DFT results

Compound & Space group & Method & ΔHf [eV atom⁻¹] \\
\hline
CdZn₄S₂Se₃ & Imm2 & PBEsol & -0.69 \\
MnPtPdNi & P2/m & PBEsol & -0.10 \\